Simulation summary

Within r2SCAN meta-GGA, an Al vacancy near the interface of SiO2 on the polar faces of Al0.25Ga0.75N (3.1 Å into the Al0.25Ga0.75N from interface 1, the metal face, (0001), of Al0.25Ga0.75N against SiO2, at a site bonded to 4 N) (remark: one site in one model; includes a wider rearrangement of the stack; not converged with the cell's size; the same calculation in HSE06 missed its lab check) is found to have a thermodynamic charge transition level ε(-2/-3) referenced to the Al₀.₂₅Ga₀.₇₅N valence band maximum of 1.67 eV.
an interfacial N dangling bond backed by two Si and one Ga, with F added, in Si₃N₄ on the polar faces of Al₀.₂₅Ga₀.₇₅N (d = 1.1 Å into a-Si₃N₄ from the metal-polar (0001) Al₀.₂₅Ga₀.₇₅N interface (#1)) was studied in HSE06 hybrid DFT (remark: one site in one model; a metastable level; the glass itself may hold the carrier; a lower structure may be missing; a nearby site is lower; a lower state of another sort isn't counted; the carrier is trapped on other atoms nearby; this method missed its lab check), where its thermodynamic charge transition level ε(+1/0) referenced to the Al₀.₂₅Ga₀.₇₅N valence band maximum equals 0.87 eV.
Within HISS, N substituting for O near the interface of Al₂O₃ on Al₀.₂₅Ga₀.₇₅N(0001) (2.9 Å into amorphous Al₂O₃ from interface 2 (N face, (0001̄), of Al₀.₂₅Ga₀.₇₅N), site bonded to 3 Al) (remark: one site in one model; includes a wider rearrangement of the stack; not converged with the cell's size; its depth differs with its charge; the same calculation in HSE06 missed its lab check) is found to have a thermodynamic charge transition level ε(+3/+2) referenced to the Al₀.₂₅Ga₀.₇₅N valence band maximum of 0.90 eV.